Compound	Symmetry	Case	Method	Remark	top zone-centre optical mode [cm^-1]
intermetallic Pt3Zn5	Pmm2, No. 25	-	MACE-MPA-0 (machine-learned potential)	without LO-TO splitting	199
In2AlP2Sb	Imm2	+0.75% biaxial strain in the (100) plane	DFT (PBEsol)	without LO-TO splitting	365
NiAs-type TiS	-	uniaxial [11-20] strain of +3%	SevenNet-0 (machine-learned potential)	without LO-TO splitting	379
Si5Ge3	P-43m	-	DFT (PBEsol)	without LO-TO splitting	466